| Formula | Space group | Case | Theory | Mean outward relaxation of the nearest neighbours around the defect [Å] | Maximum host-atom displacement [Å] |
|---|---|---|---|---|---|
| Pd₅SnSe | P4/mmm | neutral vacancy on the Pd sublattice (11-fold site), 28-atom supercell | r2SCAN | -0.019 | 0.128 |